Crystal; Case; Functional; Remark; Result
Zn(C2H5)F* on W(110); -; rev-vdW-DF2; an adsorbate has partly split; "change in zero-point vibrational energy (ZPVE) upon adsorption -0.01 eV; adsorbate net charge from Bader charge analysis -0.51 e; adsorption-induced work function change at a coverage of one adsorbate per 1.14 nm² -0.04 eV; highest unscaled harmonic adsorbate frequency ω_max 2998 cm^-1"
m-Hf0.5Zr0.5O2 (011) slab in vacuum (P21/c, 8 cation layers); Hf and Zr on alternating planes, each surface covered with 5 H2O per 38 Å² cell; PBEsol on r²SCAN+rVV10 geometries; not checked against measurements; formation energy relative to monoclinic P21/c bulk and gas-phase H2O at 0 K -263.0 meV per cation
amorphous indium gallium zinc oxide with an atomic ratio of In:Ga:Zn = 1:3:2; "Ga atom (bonded to 4 O; 3.70 Å from the defect) at an O vacancy holding one H (charge +1; as H on metal; the missing O was bonded to 2 In, 1 Ga and 1 Zn; nearest metals In at 2.1 Å, In at 2.2 Å, Ga at 2.2 Å, Zn at 2.6 Å and Zn at 3.6 Å)"; HSE06 on r²SCAN geometries; "such values missed their lab check; a learned potential made the glass"; ⁷¹Ga NMR quadrupolar coupling parameter C_Q 10.2 MHz
gas-phase reaction SiH2Cl2 → SiCl2 + H2; -; ωB97M-V//PBE0-D3(BJ); -; "enthalpy of reaction at 298 K 140.0 kJ/mol; Gibbs free energy of reaction at 298 K and 1 bar 103 kJ/mol; Gibbs free energy of reaction at 500 K and 1 bar 77 kJ/mol; Gibbs free energy of reaction at 700 K and 1 bar 50 kJ/mol"
S adatom on free-standing monolayer SnS (puckered); -; r²SCAN+rVV10 with spin–orbit coupling; "one charge is never the lowest in HSE06 (negative U); such values missed their lab check"; "(+1/0) thermodynamic transition level above the valence band edge -0.14 eV; (+1/0) thermodynamic transition level below the conduction band edge 1.93 eV; defect level ε(+1/0) with respect to the vacuum level -5.11 eV; (0/−1) thermodynamic transition level above the valence band edge 1.51 eV; (0/−1) thermodynamic transition level below the conduction band edge 0.28 eV; defect level ε(0/-1) with respect to the vacuum level -3.46 eV"
one Cr atom on a free-standing h-BN sheet, one layer thick, with a 21.8° grain boundary built from 5-7 dislocation cores with B-B bonds; as-landed position, atom supplied from below; r²SCAN+rVV10; -; "Bader effective charge of Cr, positive for electron loss 0.27 e; m_Hirshfeld(Cr) 5.35 μB; total spin moment of the cell 6 μB; shortest Cr–B interatomic distance 2.51 Å"
Ga(NEt2)3 adsorbed on bare Cu(111); molecular adsorbate, areal density 0.67 nm⁻²; r²SCAN+rVV10; "this method missed its lab check; counts from the monomer, though the vapour can be largely dimers"; adsorbate binding energy E_b (more negative = stronger binding) -2.25 eV
gaseous Co(allyl); name: (allyl)cobalt; ωB97M-V without VV10//ωB97X-D3(BJ); not checked against measurements; orientationally averaged static electronic polarizability 10.4 Å^3